DFT results

compound; symmetry; functional; result
monoclinic C7H6Cu2I2N2; P2_1/c, no. 14; HSE06; "theoretical E_g^dir 3.61 eV; theoretical fundamental gap including spin–orbit effects 3.51 eV; theoretical direct band gap with SOC 3.51 eV"
monoclinic CrFe2K2Se4; C2/m, no. 12; r²SCAN shifted to the HSE06 gap; "zero-frequency electronic refractive index 2.64; electronic dielectric constant 6.98; n at 589 nm 2.57; double refraction at long wavelengths 0.735; Δn at 589 nm 0.630; energy at which direct absorption first reaches 1 per micrometre 1.53 eV"
triclinic WZn2AgO6; P1, no. 1; r2SCAN; "minimum W–O interatomic distance 1.84 Å; minimum Zn–O interatomic distance 1.88 Å; minimum Ag–O interatomic distance 2.13 Å"
orthorhombic AlZn2Sc; Ama2, no. 40; r2SCAN; average volume per atom 16.4 A^3/atom
monoclinic Np3Pb2S8; C2/m, no. 12; r²SCAN+rVV10; m_e* 14.00 m₀
Ag3ThI8; R-3m; HSE06; magnitude of the largest I magnetic moment within atomic spheres 0.17 μ_B
tetragonal Pt9Pd2Sb; P4/mmm, no. 123; r2SCAN; bulk modulus B 234 GPa
rhombohedral Ga4Rh2NiSr; R-3m, no. 166; r2SCAN; "width of the hyperbolic frequency range 0.00 eV; interband ε_2 averaged over 800–2500 nm 30"
monoclinic AgLi5S3; C2/c, no. 15; r2SCAN; E_f -1.26 eV/atom
monoclinic Ho2CeK3S6; C2/m, no. 12; r²SCAN+rVV10; m_e* 0.74 m₀
rhombohedral Sc8C3ON3; R-3m, no. 166; r2SCAN; "interband part of Im ε(ω) at a photon energy of 0.5 eV 12; interband part of Im ε(ω) at a photon energy of 0.75 eV 18; interband part of Im ε(ω) at a photon energy of 1 eV 14; interband part of Im ε(ω) at a photon energy of 1.25 eV 14; interband part of Im ε(ω) at a photon energy of 1.5 eV 9.9; interband part of Im ε(ω) at a photon energy of 2 eV 7.0"
antiperovskite InLa3N; -; r²SCAN+rVV10; "principal EFG component V_zz at the La site -25.3 ×10²¹ V/m²; η of the EFG at La 0.00; abs(C_Q) for La 126 MHz; highest nuclear quadrupole resonance frequency of lanthanum 27.0 MHz; principal EFG component V_zz at the In site 0.00 ×10²¹ V/m²; principal EFG component V_zz at the N site 0.00 ×10²¹ V/m²"
orthorhombic PbUO8Se2; Pmc2_1, no. 26; HSE06; theoretical band gap 3.55 eV
monoclinic V2Al2O7; C2/c, no. 15; r²SCAN+U; magnetic moment at the V site 0.77 μ_B
tetragonal CuPdLa6; I4/mmm, no. 139; r2SCAN; net magnetization 0.00 μ_B/atom
trigonal Th2PON; P3m1, no. 156; r2SCAN; "E above hull 0.0 meV/atom; atomization energy per atom 7.15 eV/atom; density 9.01 g/cc; formation energy with SOC -2.573 eV/atom"
orthorhombic AlMn2Si; Pmmm, no. 47; r2SCAN; "interband part of Im ε(ω) at a photon energy of 3 eV 16; interband part of Im ε(ω) at a photon energy of 5 eV 9.5"
tetragonal AuNi2Y2; P4/mbm, no. 127; r2SCAN; N(E_F) with SOC 0.69 per eV per atom
rhombohedral Np3PbK3S8; R-3m, no. 166; r²SCAN+rVV10; magnetic moment at the Np site 3.20 μ_B
tetragonal SnPd12Mg3; P4/mmm, no. 123; r2SCAN; "mean Bader basin volume V_Bader of Mg 5.4 Å³; mean Bader basin volume V_Bader of Pd 17.9 Å³; mean Bader basin volume V_Bader of Sn 15.2 Å³"
trigonal ZrHfC; P3m1, no. 156; r2SCAN; "free-carrier plasma frequency 3.64 eV; square root of the mean-square Fermi velocity 4.08 ×10⁵ m/s; resistivity–mean free path product (ρλ) 15.8 ×10⁻¹⁶ Ω m²; lowest plasma frequency ω_p 2.49 eV; ω_p,max 4.10 eV; product of resistivity and electron mean free path along the most favourable axis 12.8 ×10⁻¹⁶ Ω m²"
monoclinic Y6BSe3S2; C2/m, no. 12; r2SCAN; "reflectance dip wavelength 500 nm; reflectance at the dip minimum 19 %"
triclinic C12H15ClN2O5; P-1, no. 2; r²SCAN+rVV10; "N 2p electron count per atom (filled states) 3.9; barycentre of the filled part of the N 2p band referenced to the valence band edge E_v -6.07 eV; Cl 3p electron count per atom (filled states) 5.1; barycentre of the filled part of the Cl 3p band referenced to the valence band edge E_v -3.26 eV"
monoclinic IrTiLi4O6; C2, no. 5; r2SCAN; "average Bader charge of Li 0.90 e; average Bader charge of Ti 2.28 e; average Bader charge of Ir 1.66 e; average Bader charge of O -1.26 e"
orthorhombic Al2Sr3O5Cl2; P2_12_12_1, no. 19; r2SCAN; energy separation between the two highest valence bands 0.00 eV
monoclinic TaAsO4; Pc, no. 7; r2SCAN; "abs(C_Q) for As 181 MHz; highest nuclear quadrupole resonance frequency of arsenic 90.7 MHz"
monoclinic TeOF2; P2_1, no. 4; r2SCAN; "elastic stiffness constant C11 39.5 GPa; elastic stiffness constant C12 15.7 GPa; elastic stiffness constant C13 12.4 GPa; elastic stiffness constant C22 27.1 GPa; elastic stiffness constant C23 14.8 GPa; elastic stiffness constant C33 41.4 GPa"
tetragonal AgRb2F6; I4/mmm, no. 139; r2SCAN; "average Bader charge of Rb 0.92 e; average Bader charge of Ag 1.74 e; average Bader charge of F -0.60 e"
monoclinic CuTlAsO4; C2/c, no. 15; r²SCAN+U; "principal EFG component V_zz at the As site 7.21 ×10²¹ V/m²; η of the EFG at As 0.97; abs(C_Q) for As 54.2 MHz; highest nuclear quadrupole resonance frequency of arsenic 31.1 MHz"
tetragonal Cu3Pd4Si; I4/mmm, no. 139; r2SCAN; "average Bader charge of Pd -0.36 e; average Bader charge of Cu 0.24 e; average Bader charge of Si 0.72 e"
monoclinic Sc3BiS6; P2_1/m, no. 11; r2SCAN; "electron DOS mass m_de 1.9 m₀; effective density of states in the conduction band at 300 K 6.7e+19 cm⁻³; energy difference between the first and second conduction bands 0.12 eV; hole effective mass m_p* 0.98 m₀; density of states effective mass of holes 1.5 m₀; effective density of states in the valence band at 300 K 4.6e+19 cm⁻³"
triclinic Os2RaF12; P-1, no. 2; r²SCAN+rVV10; "mean Bader basin volume V_Bader of Ra 26.1 Å³; mean Bader basin volume V_Bader of Os 10.3 Å³; mean Bader basin volume V_Bader of F 13.8 Å³"